tetragonal MgAu2SiS4 (space group I-42m) / r²SCAN+rVV10 / formation energy per atom: -0.56 eV atom⁻¹